DFT results

When PbGa₂O₄ [Cc] ((001) biaxial strain, ε = -0.75%) is calculated with PBE (remark: doubtful), the hole mass (harmonic mean over directions) is 2.485 m_e.

We ran rev-vdW-DF2 on BaSrTi₂O₆ [P4/mmm] (P = 6 GPa) (remark: doubtful) and found that its hole mass (harmonic mean over directions) is 1.135 m_e.